Simulation summary

Compound & Space group & Functional & Result \\
\hline
Hg2ZnS3 & Cmc21 & r²SCAN & hole mass along the a-axis 0.70 m0; m_h* (∥ b) 0.82 m0; effective mass of holes in the c direction 1.4 m0 \\
MoGaInO6 & P42nm, no. 102 & r²SCAN with spin–orbit coupling & spin splitting of the valence band 0.00 meV; conduction-band spin splitting 0.00 meV \\
PaMnLiO5 & C2/c, no. 15 & r²SCAN+U & E_form -2.78 eV per atom \\
Rh4IrZn & Pmmm & r²SCAN & interband ε_2 averaged over 800–2500 nm 101 \\